Calculated properties

With r²SCAN, we obtain for SrMg2ZnSn [I4mm] a 450 nm reflectance of 49 %, a 550 nm reflectance of 57 %, a 633 nm reflectance of 64 % and a 650 nm reflectance of 63 %.

Calculations on PbGdF5 [C2/c] with r²SCAN yield a hole mass mh at 7 degrees from [10−1] of 4.8 m_0, a hole mass mh at 9 degrees from [101] of 5.6 m_0 and a mh* along b of 7.0 m_0.